Formula	System	Theory	Remark	Result
H loss from adsorbed CHCHCHCHCC to give CCHCHCHCC* and H* on β-Mo$_2$N(001) with Mo/N termination	-	harmonic transition-state theory on rev-vdW-DF2	this method missed its lab check on barriers	log10 k$_{fwd}$ (s⁻¹) at 200 °C 8.8; log10 k$_{fwd}$ (s⁻¹) at 300 °C 9.7; log10 k$_{fwd}$ (s⁻¹) at 400 °C 10.3; log₁₀(k_−1/s⁻¹), reverse step, per site with θ = 1 for each reacting adsorbate, T = 300 °C 5.5
polar orthorhombic (Pca21) ZrO2 with Sr on 3.12% of the cation sites and compensating vacancies on 1.56% of the O sites	(111) film at -1% biaxial strain, one quasi-random Zr31SrO63 cell, lowest unconstrained path found for polarization reversal in 32 formula units	DFT (LDA)	not checked against measurements	switching barrier E$_b$ 30.5 meV per formula unit
gaseous Zn(OiPr)2	name: diisopropoxozinc	ωB97X-D3(BJ)	-	Zn(center)–O(ligand) distance 1.773 Å; ∠O–Zn–O 175 degrees
clean (110) surface of Cu	reaction MoCl5 → MoCl4* + Cl* (dissociative adsorption), 1.08 nm² cell	r2SCAN+rVV10	-	TS bond length of the Mo–Cl bond that is cleaved 4.21 Å; lower limit of the transition-state imaginary frequency 28 1/cm
addition reaction RuO$_4$ + SiH$_4$ → RuH(O)$_3$(SiH$_3$O) in the gas phase	-	ωB97X-D3(BJ)	a species has a lower, rearranged form	Ru Hirshfeld charge (product) 0.96 e; Si Hirshfeld charge (product) 0.36 e
wurtzite AlN with Mg on 25% of the cation sites and Si on 25% of the cation sites	stress-free, one quasi-random Al24Mg12Si12N48 cell	r2SCAN+rVV10	-	average effective coordination number of N 3.5; average first-shell bond length of N 1.859 Å
Ir(C$_2$H$_4$)* dissociation into Ir* and C$_2$H$_4$* on I-precovered Ir(111) (3.9 I/nm²)	1.03 nm² cell	r2SCAN+rVV10//rev-vdW-DF2	this method puts whole depositions too far uphill	ΔE$_r$ (each adsorbed species calculated separately) 0.60 eV
Si-O bond breaking by HF(aq) in SiO$_2$ modeled as a Si(OSiH$_3$)(OH)$_2$-OSiH$_3$ cluster	3 further explicit waters, etchant at 1 mol/L, associative path	LC-ωPBE-D3(BJ)/SMD//B3LYP-D4	this method missed its lab check	maximum Gibbs energy rise from the reactants or any minimum to a later transition state at 25 °C 57.2 kJ/mol; log10 of the pseudo-first-order Eyring rate constant per bond in s⁻¹ at 25 °C and 1 mol/L etchant 2.8